Calculated properties

Q: What does DFT-PBEsol give for PbHfSiO5 (C2/c, #15) (biaxial ε∥ = +1.5%, (100) plane) (remark: doubtful)?
A: The electron band mass is 1.42 m₀.

Q: What does r2SCAN+rVV10 give for Cs3SO4H (P-43m) (on the lattice of Cs3SO4F)?
A: The electron band mass is 0.52 m₀.

Q: What does SCAN give for HfZr3SnO10 (R3m, #160)?
A: The electron band mass is 5.52 m₀.

Task: estimate the DFT-HSE06 result for Ga2S2Te (I41md, #109) (remark: doubtful: the cell may not be fully relaxed).
Answer: electron band mass 0.42 m₀

Task: estimate the rVV10 result for C34H44 (P-1, #2) (at 4.5 GPa).
Answer: electron band mass 1.89 m₀

Q: What does DFT-HSE06 give for Ba3MgTa2Se9 (P-3m1, #164)?
A: The electron band mass is 0.23 m₀.

Q: What does DFT-PBEsol give for In2Ga3P4As (Cm, #8) (at 6 GPa) (remark: doubtful)?
A: The electron band mass is 0.32 m₀.

Task: estimate the LAK result for Cd4SnSiO8 (P2/m) (at 3 GPa).
Answer: electron band mass 0.21 m₀

Q: What does r2SCAN+D3(BJ) give for C2H6Cl5TaS (Cmc21, #36) (remark: doubtful)?
A: The electron band mass is 4.53 m₀.

Task: estimate the WC+SOC result for CaAg2S2 (P-3m1) (at 20 GPa).
Answer: electron band mass 0.19 m₀

Q: What does DFT-PBEsol give for Ag3VSSe3 (R3m, #160) (remark: doubtful)?
A: The electron band mass is 3.76 m₀.

Task: estimate the rVV10 result for C6H7NO3 (P21/m, #11).
Answer: electron band mass 2.95 m₀